triclinic Zr2ON2 [P1] | r²SCAN | calculated direct gap E_g^dir: 2.23 eV